Calculated properties

- PbFe2O7B2 (R32): HSE06 computed minimum vertical gap between the valence and conduction bands 4.10 eV, computed E_g^SOC 3.98 eV